When Bi$_{12}$GeO$_{20}$ (I23, #197) is calculated with B3LYP (remark: of the electrons alone, at long wavelengths), the index of refraction (n) is 2.26 and the Δn is 0.000. Experimentally, it has a refractive index of 2.5703 (at 589 nm).

We ran PBE+D3 on baryte (barium sulfate) (remark: of the electrons alone, at long wavelengths) and found that its index of refraction (n) is 1.69 and its Δn is 0.0153. In experiments on it, the refractive index is 1.648 (baryte, at 589.3 nm, birefringent) and the size of the birefringence is 0.012 (baryte, single crystal, at 589 nm).

We ran PBE0 on alpha-tellurium dioxide (P4$_{1}$2$_{1}$2, #92) (remark: of the electrons alone, at long wavelengths) and found that its index of refraction (n) is 2.13 and its Δn is 0.119. In experiments on TeO2 (P41212), the refractive index is 2.26 (at 633 nm) and the size of the birefringence is 0.16 (paratellurite, single crystal, at 589 nm).

When Li3BO3 (P21/c) is calculated with r²SCAN+D3 (remark: of the electrons alone, at long wavelengths), the index of refraction (n) is 1.60 and the Δn is 0.0668.

We ran PBE+U on scheelite calcium tungstate (remark: of the electrons alone, at long wavelengths) and found that its index of refraction (n) is 1.93 and its Δn is 0.0138. In the lab, CaWO4 (I41/a) shows a refractive index of 1.918 (scheelite, at 589 nm) and a size of the birefringence of 0.016 (scheelite, at 589 nm, natural).

When rock-salt sodium chloride (Fm$\bar{3}$m, #225) is calculated with PBE+D3 (remark: of the electrons alone, at long wavelengths), the index of refraction (n) is 1.59 and the Δn is 0.000. When NaCl (Fm-3m) is measured, the refractive index is 1.544 (halite, cubic, at 589 nm).

When galena (PbS) (Fm-3m) (on the r2SCAN+rVV10 structure) is calculated with HSE06 hybrid DFT (remark: on the structure from r²SCAN+rVV10, of the electrons alone, at long wavelengths), the index of refraction (n) is 3.65 and the Δn is 0.000. In experiments on it, the refractive index is 4.29 (at 619.9 nm).

We ran PBE+U on scheelite strontium tungstate (I4$_{1}$/a, #88) (remark: of the electrons alone, at long wavelengths) and found that its index of refraction (n) is 1.86 and its Δn is 0.00971. When SrWO4 (I41/a) is measured, the refractive index is 1.8618 (at 589 nm, in the basal plane).

When wurtzite GaN (P63mc) is calculated with RPBE (remark: of the electrons alone, at long wavelengths), the index of refraction (n) is 2.47 and the Δn is 0.0387. In the lab, it shows a refractive index of 2.33 (wurtzite, visible range).

We ran r²SCAN with independent particles and HSE06's gap on PbCuAsS3 (Pmn21) (on the r2SCAN structure) (remark: at long wavelengths) and found that its index of refraction (n) is 2.81 and its Δn is 0.0399.

We ran r²SCAN+rVV10 with independent particles and HSE06's gap, at long wavelengths on 1T-zirconium disulfide (at the r2SCAN+rVV10 geometry) and found that its index of refraction (n) is 2.84 and its Δn is 0.388. Measurements on it find a refractive index of 3.14 (at 589 nm, middle principal value).

When α-germanium monosulfide (at the r2SCAN+rVV10 geometry) is calculated with DFT (PBEsol) (remark: on the structure from r²SCAN+rVV10, of the electrons alone, at long wavelengths), the index of refraction (n) is 3.52 and the Δn is 0.102. When GeS (Pnma) is measured, the refractive index is 3.48 (at 589 nm).